compound; functional; VBO (BaAgSb relative to GaSe) [eV]; CBO (BaAgSb relative to GaSe) [eV]
BaAgSb(10-12) [P6_3/mmc] on a gallium selenide (0001) [P6_3/mmc] substrate, lattice match 2; r2SCAN+rVV10 with HSE06 band edges; 1.93; 0.486